Calculated properties

Calculations on the etch step (*O)2SiF2 + HF(g) + H2O(g) → (*O)SiF3 + *OH + H2O(g) (HF breaking the Si-O back bond, with H2O as the proton's relay; once the site has reacted with 2 HF) on bare siloxane-reconstructed α-quartz SiO2(0001) (supercell cross-section 1.44 nm²) with HSE06-D3(BJ)//r2SCAN+rVV10 (remark: not checked against measurements) yield an E_coads (both molecules before reaction, negative when bound) of -0.79 eV, an E_rxn (non-interacting products minus non-interacting reactants) of -0.24 eV, an energy of the separated products relative to the separated reactants for the best site found of -0.50 eV and a ΔE (separated reactants → adsorbed products) of -0.84 eV.

Calculations on the etch step (*N)2Si(OH)2 + H2O(g) + NH3(g) → (*N)Si(OH)3 + *NH + NH3(g) (H2O breaking the Si-N back bond, with NH3 as the proton's relay; once the site has reacted with 1 H2O; the site also has a dative bond to *NH2) on β-Si3N4(0001) with 6.0 NH2 and 6.0 NH per nm² (1.50 nm² cell) with RPBE//r2SCAN+rVV10 (remark: not checked against measurements) yield an E_coads of both molecules before reaction (negative if bound) of -0.23 eV.